AlB₃P₂As₂ (P3m1, trigonal), ε_biax = +1% in the (0001) plane | LDA | density of states within about 0.2 eV of the Fermi level 0.152 states/eV per atom | energy relative to the unstrained cell 1.629 meV/atom | mean in-plane stress, positive in tension 2.435 GPa